Calculated properties

Q: What does r2SCAN meta-GGA give for YNiCu<sub>4</sub> in P-6m2?
A: The E<sub>f</sub> is -0.22 eV/atom.

Task: estimate the r²SCAN+rVV10 result for BaSrCdAs<sub>2</sub> in Cmc2<sub>1</sub>.
Answer: E<sub>f</sub> -1.18 eV/atom